DFT results

Calculations on SrIrNiP2 (I-4m2) with GGA-PBEsol yield a ħω_p (directional average) of 4.361 eV, an in-plane Drude plasma frequency of 4.668 eV, a ħω_p,c of 3.671 eV, an orientationally averaged ρλ figure of merit of 12.03 10⁻¹⁶ Ω m², a ρ0λ within the basal plane of 10.10 10⁻¹⁶ Ω m² and a c-axis resistivity–mean free path product of 19.46 10⁻¹⁶ Ω m².
With DFT-LDA, we obtain for Al2GaN2Sb (I-4m2) a formation enthalpy of -0.51 eV/atom.
Calculations on CaP4 (P21/c) with GGA-PBEsol yield an average volume per atom of 22.6 Å³ per atom.
Calculations on SnZrS4 (P3m1) (1 + 1 superlattice) with DFT-LDA yield an average volume per atom of 21.5 Å³ per atom.
With HSE, we obtain for Cu3Ti (I4/mmm) (on the lattice of TiAl3) a DOS near EF (about ±0.2 eV) of 0.359 states/eV per atom, a spin polarisation near the Fermi level of 21.94 % and a largest local spin magnetic moment μ_spin of 0.881 μ_B.
Calculations on Ge3SnS3Se (R3m) with GGA-PBEsol yield a lowest q = 0 optical phonon frequency ν_opt (minus sign if imaginary) of 47.99 1/cm.
With vdW-DF-cx, we obtain for PbMgSe2 (P-3m1) a computed minimum direct band gap of 0.976 eV.
With MS-B86bl, we obtain for SnAlPd (F-43m) an average volume per atom of 19.5 Å³ per atom.